Q: What does PBEsol on HSE06 geometries give for an N dangling bond (backed by two Si and one Al) (charge -1; 1.1 Å into the amorphous Si3N4 from the interface at the metal face (0001) of Al0.25Ga0.75N; nearest its centre are N at 0.0 Å, Si at 1.7 Å and Si at 1.7 Å) in a stack of Si3N4 on polar Al0.25Ga0.75N surfaces (remark: atoms' shifts narrowly missed their lab check; one small model of the interface)?
A: The defect-induced initial-state N 1s binding-energy shift averaged over 2 atoms 2.9 Å from the defect center is -0.51 eV, the change in N 1s binding energy on introducing the defect (initial-state model, single atom, lower in value of 2 kinds of site 3.0 Å from the defect centre) is -0.64 eV, the mean initial-state N 1s core-electron binding energy shift (ΔCEBE) induced by the defect on 2 atoms lying 3.0 Å from its centre, the higher in value of 2 classes at that radius is -0.47 eV, the change in initial-state Ga 2p binding energy caused by the defect at one atom 3.0 Å from its centre is -0.43 eV, the change in initial-state Al 2p binding energy caused by the defect at one atom 3.3 Å from its centre is -0.41 eV and the change in initial-state Si 2p binding energy caused by the defect at one atom 3.3 Å from its centre is -0.46 eV.